With OFR2, we obtain for orthorhombic NiPd5InSn (#38) (remark: doubtful: it includes the strain energy of another functional's geometry) an enthalpy of mixing ΔH_mix from the P-6m2 end members Ni6InSn and Pd6InSn of 25.03 meV/atom.